Calculated properties

We ran r2SCAN+SOC on the Mg3RhGa2(001) surface [Immm] (slab thickness = 7.7 Å) and found that its density of states within about 0.2 eV of the Fermi energy is 0.497 states/eV per atom. We ran r²SCAN on a nitrogen dopant on an oxygen site (NO) (site 3 of 3) in α-BaZrP2O8 (1 in every 24 substituted) and found that its net magnetic moment of the simulation cell (spin only) is 1 μB and its highest spin moment of any atom is 0.557 μB. We ran TM on the BaCu2Al(010) surface [Pmmn] (slab thickness = 13.9 Å) (remark: doubtful: it includes the strain energy of another functional's geometry) and found that its surface energy γ is 1.1 J/m^2. We ran r²SCAN on a thin film exposing the (010) face of Au4AgSn (thickness ≈ 13 Å, indices referred to the ordered cell, Co substituted for the outermost Au) and found that its magnetic moment per atom is 0.4 μB per atom. When the neutral nickel vacancy (VNi) (site 4 of 4) in La3Ni8Sn [Cm] (36-atom host supercell, chemical potentials taken from the elemental phases) is calculated with PET-OMat-S (machine-learned potential), the formation energy E_f is 1.1 eV. We ran HSE06 on the neutral cadmium vacancy (VCd) (site 1 of 3) in ordered CdS0.6Se0.4 [C2] (30-atom host supercell, chemical potentials taken from the elemental phases) (remark: doubtful: it includes the strain energy of another functional's geometry) and found that its formation energy E_f is 3.8 eV. We ran HSE06 on the Au3Ag7(100) surface [C2/m] (slab thickness = 14.4 Å) and found that its work function φ is 4.3 eV. When the CsCaBr3(100) surface [Cmcm] (slab thickness = 8.6 Å) is calculated with HISS, the valence band maximum below the vacuum level is 7.0 eV. We ran HSE06 on ordered Hf0.5Ti0.5Ge2 [C2/m] and found that its density of states within about 0.4 eV of the Fermi energy is 0.425 states/eV per atom. We ran rMS-RPBEl on W9Sn2Pt16 [C2] (two solute atoms far from each other) and found that its density of states within about 0.4 eV of the Fermi energy is 0.599 states/eV per atom. We ran AM05 on a silver dopant on a cadmium site (AgCd) (site 2 of 2) in CdZn2S3 [Cm] (1 in every 6 substituted) (remark: doubtful) and found that its net magnetic moment of the simulation cell (spin only) is 0.001 μB and its highest spin moment of any atom is 0.000 μB. When the (11-20) surface of MgYPt2Si2 [P-3m1] (6.3 Å film) is calculated with HSE06, the work function φ is 4.3 eV. When neutral platinum on the silver site (PtAg) in La3Pt7Ag2 [C2/m] (36-atom host supercell, chemical potentials taken from the elemental phases) is calculated with PET-MAD-S 1.6 (machine-learned potential), the formation energy E_f is -1.3 eV. We ran HSE06 on Li substituting for Te (6-fold site) in Te4O9 [R-3] (1 in 8) and found that its theoretical largest energy gap near the Fermi level is 2.560 eV, its theoretical HOMO-LUMO energy gap ΔE_HL is 0.260 eV, its net magnetic moment of the simulation cell (spin only) is 0.999 μB and its highest spin moment of any atom is 0.071 μB. We ran r²SCAN on neutral vanadium on the palladium site (next to 8 Pd, 3 Pt and 1 V) in VPt2Pd6 [Fmmm] (27-atom supercell) and found that its mean outward relaxation of the nearest neighbours around the defect is -0.039 Å and its maximum host-atom displacement is 0.102 Å. We ran r²SCAN on the (010) surface of Ga2Al3P4As [Imm2] (3.9 Å film) and found that its conduction band minimum below the vacuum level is 3.6 eV. We ran PBEsol+DMFT on an iron dopant on a zinc site (FeZn) in beta-ZnMoO4 (1 in every 4 substituted) and found that its largest long-lived d-shell local moment in the paramagnetic state is 3.806 μB and its largest instantaneous d-shell moment m_inst is 3.839 μB. We ran LDA on the neutral magnesium vacancy (VMg) (site 3 of 3) in Mg5Sc3 [Cmmm] (32-atom supercell) and found that its density of states within about 0.4 eV of the Fermi energy is 0.944 states/eV per atom. We ran PBEsol on tetragonal zircon BiVO4 [I41/amd] and found that its bulk elastic modulus is 121 GPa. Experimentally, BiVO4 (C2/c) has a bulk modulus of 150 GPa. When ordered Sn0.125Ge0.875Se [Pm] is calculated with r2SCAN+rVV10, the a-axis length is 9.075 Å, the cell length b is 3.845 Å and the unit-cell parameter c is 11.04 Å. When the Rh8Sn(110) surface [I4/mmm] (slab thickness = 11.5 Å) is calculated with optB86b-vdW, the work function φ is 5.2 eV. We ran rVV10 on a sulfur dopant on a chlorine site (SCl) (site 4 of 4) in W2NCl8 [P-1] (1 in every 24 substituted) and found that its substitutional energy is 1.0 eV. We ran r²SCAN on neutral sulfur on the selenium site (SSe) in Ba2TaS2Se2 [I4/mmm] (35-atom supercell) and found that its density of states within about 0.4 eV of the Fermi energy is 0.371 states/eV per atom. We ran optB88-vdW on Bi substituting for Sn in IrSn2 [Fm-3m] (1 in 16) (remark: doubtful: it includes the strain energy of another functional's geometry) and found that its substitutional energy is 0.5 eV. We ran CHGNet 0.3.0 (machine-learned potential) on the (0001) surface of MnPt3 [P63/mmc] (4.5 Å film) and found that its surface energy γ is 0.8 J/m^2. When neutral palladium on the indium site (PdIn) (next to 5 In and 6 Pd) in PdIn [C2/m] (30-atom host supercell, In-rich regime) is calculated with LDA (remark: doubtful: it includes the strain energy of another functional's geometry), the formation energy E_f is 2.3 eV. We ran r2SCAN+D3(BJ) on Rb2AgAuH6 [I4/mmm] and found that its theoretical largest energy gap near the Fermi level is 2.078 eV and its theoretical HOMO-LUMO energy gap ΔE_HL is 2.078 eV. When the (001) surface of ScHfNi [Pnma] (3.8 Å film) is calculated with r2SCAN+rVV10, the surface energy γ is 1.9 J/m^2. When B3AlNAsP2 [Pm] is calculated with MGGAC, the harmonic average of the effective mass of holes over crystal directions is 0.309 m_0. We ran r²SCAN on a neutral Zn vacancy in SrCa2Zn2Si2 [R-3m] (28-atom cell) and found that its mean outward relaxation of the nearest neighbours around the defect is 0.009 Å and its maximum host-atom displacement is 0.166 Å. When the (010) surface of Cs2BaI4 [C2/m] (10.1 Å film) is calculated with TASK, the conduction band minimum below the vacuum level is 0.4 eV. We ran HSE12 on TiIr [P4/mmm] and found that its theoretical VBM–CBM gap is 0.0 eV. When TiIr (phase not stated) is measured, the band gap is 0 eV (a metal, no gap).